Ba$_{2}$PtCuZn$_{6}$(11$\bar{2}$0) slab in R$\bar{3}$m, 9.9 Å thick layer; r²SCAN; workfunction: 3.3 eV
LaPd$_{4}$Sn$_{2}$ in I4/mcm; r²SCAN+D3(BJ)-ATM; cell volume per atom: 20 A^3/atom
Sc$_{4}$ZrPd$_{5}$(110) slab in P4/mmm, 6.8 Å thick layer; HSE06 (remark: doubtful: it includes the strain energy of another functional's geometry); specific surface energy: 1.2 J/m²
ZrSnS$_{4}$ in Pmn2$_{1}$, isolated sheet, 1 ML; HSE12s; computed band gap E$_{g}$: 1.2 eV
Fr$_{5}$HF$_{4}$(001) slab in I4/m, 6.1 Å thick layer; HSE06; electron affinity: 0.6 eV
ZrSn$_{2}$SSe$_{5}$ in Cm, N-for-S substitution, dopant: N, 16.7%; HSE06+D3(BJ); computed E$_{LUMO}$ − E$_{HOMO}$: 0.000 eV
Mg$_{8}$AuAl$_{2}$(001) slab in Immm, 14.3 Å thick layer; PBEsol (remark: doubtful); average DOS within approximately ±0.2 eV of the Fermi level: 0.395 states/eV per atom
Hf$_{3}$Zr$_{2}$S$_{4}$Se$_{6}$, isolated sheet; r²SCAN; lattice parameter a: 3.742 angstrom; length of lattice vector b: 16.29 angstrom; z$_{max}$ − z$_{min}$ of the atomic positions: 3.252 angstrom
Zr$_{2}$RhCo in Cmcm; PBEsol; bulk modulus K: 168 GPa
K2TiAs2 in Ibam, Nb substituting for Ti, 1 in 6; HSE06; computed E$_{LUMO}$ − E$_{HOMO}$: 0.473 eV; total spin magnetic moment of the cell: 1 Bohr magnetons; maximum local spin moment: 0.390 Bohr magnetons
Mg5Y in R32, (10-10) surface, 6.4 Å film; r²SCAN (remark: doubtful: it includes the strain energy of another functional's geometry); specific surface energy: 0.7 J/m²
Ga$_{2}$Ti$_{2}$O$_{7}$ in P2$_{1}$/c, Cd-for-Ga substitution, on 1 of 8 sublattice sites; r²SCAN+D3(BJ) (remark: doubtful: it includes the strain energy of another functional's geometry); substitutional energy: 3.7 eV
TiPdAu2 in Pmmn, (001) surface, 9.9 Å film; TM; workfunction: 4.7 eV
Hg$_{2}$Zn$_{3}$S$_{2}$Te$_{3}$(010) slab in Imm2, 6.4 Å thick layer; MS0; electron affinity: 4.2 eV
auricupride (AuCu$_{3}$), W-for-Cu substitution, on 1 of 24 sublattice sites; MS1 (remark: doubtful: it includes the strain energy of another functional's geometry); substitutional energy: 2.3 eV
Heusler FeCo$_{2}$Ge in Fm$\bar{3}$m, Pb-for-Ge substitution, dopant: Pb, 25%; r²SCAN; lattice parameter a: 5.801 angstrom; average distance from the dopant site to its 8 nearest neighbors: 2.601 angstrom; ΔV$_{atom}$/V$_{atom}$: 5.312 %